Simulation summary

With r²SCAN+rVV10, we obtain for a (100)-oriented surface of La5RuTe4 (No. 87) a surface energy of 0.72 J/m². With r2SCAN meta-GGA, we obtain for a (120)-oriented surface of beta-Li3AsO4 a surface energy of 0.57 J/m². With r2SCAN meta-GGA, we obtain for a (10-1)-oriented surface of ordered Mg2Hf0.5Ti2.5O8 (No. 8) a surface energy of 1.17 J/m². With r2SCAN meta-GGA, we obtain for the (010) surface of Fe5Ga (Cmmm) a surface energy of 2.03 J/m². With r2SCAN meta-GGA, we obtain for the (100) surface of HgPo (Fm-3m) a surface energy of 0.21 J/m². With DFT (PBEsol), we obtain for the (0001) surface of Cr5Si (P-3m1) (no spin) a surface energy of 3.24 J/m². Calculations on the (010) surface of Mg3NiRh2 (Cmmm) (no spin) with r2SCAN meta-GGA yield a surface energy of 1.64 J/m². With r2SCAN meta-GGA, we obtain for a (110)-oriented surface of CdIn2SeS3 (No. 44) a surface energy of 0.47 J/m². Calculations on a (111)-oriented surface of CoB (No. 63) (spin-restricted) with r²SCAN+rVV10 yield a surface energy of 2.63 J/m². Calculations on a (131)-oriented surface of Ni5Pt (No. 65) with r2SCAN meta-GGA yield a surface energy of 1.94 J/m². With r2SCAN meta-GGA, we obtain for a (130)-oriented surface of Hf4AlN2 (No. 63) a surface energy of 1.76 J/m². With r2SCAN meta-GGA, we obtain for a (001)-oriented surface of TiMn2Al5 (No. 139) a surface energy of 1.85 J/m². Calculations on a (30-1)-oriented surface of SnH4 (No. 15) with r²SCAN+rVV10 yield a surface energy of 0.09 J/m². Calculations on a (10-11)-oriented surface of UFeGa (No. 189) with r2SCAN meta-GGA yield a surface energy of 1.59 J/m². Calculations on a (101)-oriented surface of LaCu (No. 62) with r²SCAN+rVV10 yield a surface energy of 1.07 J/m². Calculations on a (0001)-oriented surface of Bi4GeSe7 (No. 164) with r²SCAN+rVV10 yield a surface energy of 0.15 J/m².